Simulation summary

compound	space group	system	theory	remark	result
Mn2Ag5Ga	Pbam	-	HSE06	not the ground state	calculated band-gap energy 0.0 eV
RbLa2TlSe4	P-6m2	-	HSE06	-	mean atomic volume 33 Å³/atom
ZnInSbSe	R3m	-	PBEsol	-	B_0 47 GPa
C8H14O4	P1	at 2 GPa	r²SCAN+D3(BJ)	doubtful	effective mass of electrons 6.79 mₑ
Ti5Sn	Cmmm	-	MACE-MPA-0 (machine-learned potential)	-	shear modulus (VRH average) 33.93 GPa; E_VRH 92.07 GPa; polycrystalline Poisson's ratio ν (Hill average) 0.357; longitudinal sound velocity v_l (polycrystalline) 5.232 km s⁻¹; isotropic aggregate V_S 2.469 km s⁻¹; Θ_D (elastic) 316.8 K
CeBiTe	P4/nmm	-	MACE-MPA-0 (machine-learned potential)	-	mean atomic volume 32 Å³/atom
Ru4CoNi3	Imm2	at 20 GPa	PBEsol+DMFT	-	highest long-lived on-site d-electron moment in the paramagnetic (PM) phase 0.397 Bohr magnetons; highest instantaneous on-site magnetic moment of the d electrons 1.550 Bohr magnetons; m*/m_band 1.414
Pd2NiPtGe2	P-4m2	-	PBEsol	-	N(E) within ~0.2 eV of E_F 0.189 states/eV per atom